Q: What does LAK give for a Ti vacancy in a stack of amorphous Ta2O5 between TiN(001) electrodes with 5.2 more O per nm² (topmost electrode plane facing the oxide at interface 1, 5 N + 1 O ligands, N_s = 8.6×10¹³ cm⁻²) (remark: one site in one model; only its sign was checked against measurements)?
A: The change in the barrier to electrons at the gate electrode (positive when the effective work function goes up) is 0.00 eV.

Task: estimate the r²SCAN result for La on Ta's site in a stack of amorphous SiO2 between TaN(001) electrodes with 4.0 more O per nm² (topmost electrode plane facing the oxide at interface 1, 5 N + 1 O ligands, N_s = 8.0×10¹³ cm⁻²) (remark: one site in one model; includes another atom's leaving its site; only its sign was checked against measurements).
Answer: change in the barrier to electrons at the gate electrode (positive when the effective work function goes up) -0.04 eV